Zr–O bond-breaking reaction of the ZrO2 model cluster Zr(OH)3-OZr(OH)3 with HO2⁻ (O–O bond retained) in water, microsolvated by 3 additional H2O, etchant at 1 M, associative route (new group binds the metal first), not the lowest identified / r²SCAN-D4/SMD//B3LYP-D4 (remark: this method missed its lab check; the metal has fewer neighbors than in many solids, so may react far more easily than its film; the metal may hold too few waters; ωB97M-V's barriers on metals are below measured ones; forms with a further bridge, which can be much lower, were left out) / Gibbs energy barrier at 25 °C (largest rise from the reactants or any minimum reached first) 45.9 kJ/mol
CoSi2 (Fm-3m), diffusion of interstitial Ti / optB86b-vdW on r²SCAN geometries (remark: not checked against measurements) / migration barrier (in all three dimensions) 3.06 eV / solution energy at the highest saddle (against bulk Ti) 1.97 eV
amorphous mixed oxide of indium, gallium and zinc in the atomic proportions 5:1:3, 12 O atoms (those within 4 Å of the defect) at an O vacancy (charge +2; the missing O was bonded to 3 In and 1 Zn; nearest metals In at 2.3 Å, In at 2.7 Å, Zn at 2.7 Å, In at 2.8 Å and In at 3.4 Å) / r2SCAN meta-GGA (remark: not checked against measurements; a learned potential made the glass; includes a lasting rearrangement of the glass; without the cell's charged background, about 0.2 eV higher per unit of positive charge) / mean initial-state O 1s binding-energy shift (relative to the same atoms without the defect) -0.03 eV
GaN(10-10) surface without adsorbates, reaction SiH4(g) → SiH3* + H* (dissociative adsorption; SiH3 goes to the N atom and H to the Ga atom) at two bonded surface atoms (bare Ga and bare N), 1.32 nm² simulation cell / r²SCAN+rVV10 / Bader charge of the reacting Ga atom at the transition state 1.61 e / Bader charge of the reacting N atom at the transition state -1.67 e / Bader charge of the reacting Si atom at the transition state 2.77 e / Bader charge of the reacting H atom at the transition state -0.67 e
ZrO2 on Si(001) with an interfacial SiO2 layer, model's 13 Si atoms bonded to four O in the amorphous SiO2 on the channel's lower face in a stack / PBEsol on HSE06 geometries (remark: atoms' shifts narrowly missed their lab check; one small model of the interface; the frozen core made Si's shifts 12% too large in test molecules; includes this model's interface dipole) / mean initial-state Si 2p binding-energy shift (relative to the mean line inside the Si) 1.53 eV / lowest initial-state Si 2p binding-energy shift (relative to the mean line inside the Si) 0.79 eV / highest initial-state Si 2p binding-energy shift (relative to the mean line inside the Si) 2.31 eV
gas-phase dissociation MoCpF2⁻ → MoCpF + F⁻ / ωB97M-V//ωB97X-D3(BJ) (remark: not checked against measurements) / dissociation energy at 0 K 2.81 eV
reaction MoH2Cp2* → MoH2(cyclo[CCHCHCHCH])(Cp)* + H* on Mo(110) precovered with 4.6 NH per nm², periodic surface cell of 1.75 square nanometres / rev-vdW-DF2 (remark: this method missed its lab check on clean surfaces' barriers; the clean surface's value is doubtful) / energy of the transition state less that on the clean surface, both relative to the gas 0.93 eV
one Hf atom filling a single Al vacancy 2.5 Å beneath the Al/Sc-terminated (111) facet of Al3Sc / rev-vdW-DF2 / height of Hf above the clean surface's top atoms -2.41 Å / displacement of Hf from the lattice site 0.10 Å / distance from Hf to the nearest Al 2.87 Å / distance from Hf to the nearest Sc 2.95 Å / Bader charge of Hf 0.28 e / largest displacement of a host atom 0.20 Å
near-interface Si dangling bond backed by three O, SiO2 on Si0.5Ge0.5(001) strained to Si, 3.6 Å into the amorphous SiO2 from interface 2, total charge 0, reaction: Si• + HF → Si-F + H / LC-ωPBE (remark: one path at one site in one model; the released atom ends up bonded, not free; not checked against measurements) / energy of the initial state relative to the neutral dangling bond alone and HF in the gas -0.29 eV / energy of the transition state relative to the neutral dangling bond alone and HF in the gas 0.80 eV / reaction energy from separated reactants to separated products -1.07 eV
gas-phase dissociative ionization e⁻ + ZnEt(SiMe3) → ZnEt + SiMe3⁺ + 2 e⁻ / ωB97M-V//ωB97X-D3(BJ) (remark: not checked against measurements) / thermochemical threshold energy at 0 K 8.95 eV
diamond cubic Si (Fd-3m), Al on Si's site next to interstitial O, charge +1, C2v symmetry, local vibrational mode: the 3rd highest of 3 / RPBE at r²SCAN's lattice / harmonic wavenumber (64-site cell, one k-point) 532 cm-1
gaseous SiF(NH2)2, name: diamidofluorosilicon / ωB97M-V without VV10//ωB97X-D3(BJ) (remark: not checked against measurements) / mean static electronic polarizability 7.33 Å³
gas-phase reaction CH3NH2 → CH2NH2 + H / r²SCAN+rVV10//PBE0-D3(BJ) (remark: not checked against measurements) / reaction enthalpy at 298 K 365.3 kJ/mol
polar o-ZrO2 (Pca2_1) with a cation sublattice that is 6.25% Mo and 3.12% vacant, the vacancies compensating the Mo, zero stress, single Zr29Mo2O64 SQS, homogeneous polarization switching via Pbcm, O ions crossing the cation planes / DFT (PBEsol) (remark: not checked against measurements) / switching barrier 128.0 meV per formula unit / energy of the reversed state relative to the start, with the dopants left in place 3.7 meV per formula unit / spontaneous polarization (half the charge switched along c) 67.1 μC/cm²
anatase TiO2 (I41/amd), Au(Ti) / HSE06 hybrid DFT (remark: this charge state isn't settled) / distance from the Au atom to its nearest neighbour, O (charge -3) 1.96 Å / displacement of the Au atom from the lattice site (charge -3) 1.16 Å
hydrogenated a-SiCN containing 39 atom % H (Si36N22C28H54 supercell), reaction Si-C + NH3 → Si-NH2 + H-C of one molecule with one Si-C bond, local environment of one typical 1.85 Å bond: 1 H, 1 N and 2 C around the attacked Si, 1 H and 3 Si around the departing C, with angles of 106°, 110° and 116° to the bond at the latter / PBE0-D3(BJ) on r²SCAN+rVV10 geometries (remark: the glass is a bond-switching model) / calculated gap of the cell at Γ (before the molecule comes) 5.67 eV / calculated gap of the cell at Γ (with the molecule beside it, before it reacts) 5.66 eV / calculated gap of the cell at Γ (at the transition state) 5.61 eV / calculated gap of the cell at Γ (in the product) 5.68 eV